With PBEsol ΔSCF on r2SCAN+rVV10 geometries, we obtain for a surface Ti atom (bonded to 5 O, and to Cl of the adsorbate; 1.6 Å below the adsorbate-free surface's top heavy atom) beside intact adsorbed SiH2Cl2 on hydroxylated anatase TiO₂(001) at a terminal OH coverage of 4.7 nm⁻² (adsorbed at an areal density of 0.78/nm²) (remark: its lab check passed, but had no case like this; the real surface's full reconstruction is left out; partly dissociated, with a bond stretched by over 18%; its calibration, in a metal, may not carry over; less sure for a transition metal in a compound) an E_B(Ti 2p3/2) (adsorbate-free surface E_vac = 0, calibrated to one experimental line) of 462.96 eV. Calculations on a surface Ti atom (bonded to 5 N, and to N of the adsorbate; level with the adsorbate-free surface's top heavy atom) beside the adsorbed product of the step SiH3(NSi2H6) → SiH3* + NSi2H6* on bare TiN (100) substrate (adsorbed at an areal density of 0.86/nm²) with RPBE ΔSCF on r2SCAN+rVV10 geometries (remark: its lab check passed, but had no case like this; the program warned about the relaxation's electronic state; its calibration, in a metal, may not carry over; the product may have lower forms) yield a BE(Ti 2p3/2) relative to the Fermi edge with single-line experimental calibration of 454.88 eV.